nickel segregated at the Cu(001)∥TiN(001) coincidence interface, substitutional at the most loosely packed Cu site, 0.83 nm² per solute, 13:9 supercell matching, rotation 33.7°, in-plane strain in TiN of 1.5% and 1.5% by r2SCAN (remark: not checked against measurements; an idealized interface, with no sites tried inside the TiN) => impurity segregation energy with respect to the substitutional position in bulk Cu (negative = attractive) 0.10 eV
Li at the Σ5 (310)[001] symmetric tilt grain boundary in fcc Cu, one solute atom per 0.81 nm² by PBEsol (remark: the same calculation in r2SCAN missed its lab check) => ΔE_seg for the most stable segregation site, bulk Cu substitutional reference (negative = attractive) -0.44 eV